First-principles data

1. Hf5Ru4Zn [P4/mmm], (101) surface, 12.6 Å film: HSEsol (remark: doubtful) density of states within about 0.2 eV of the Fermi level 0.312 states/eV per atom
2. cubic Mg3CdSe4 [No. 215], copper incorporated on the cadmium sublattice (Cu_Cd), substitution level 1/8: SevenNet-l3i5+D3(BJ) (machine-learned potential) substitution energy 1.30 eV